Calculated properties

| Compound | Space group | Functional | Result |
|---|---|---|---|
| cubic calcium scandate | Fd-3m | HSE | computed band gap 5.58 eV |
| Zr4N5 | C2/m | r2SCAN+rVV10 | share of sunlight that a flat surface absorbs 65 %; plasmonic quality −ε1/ε2 at 633 nm 0.00; reflectance at 633 nm 26 % |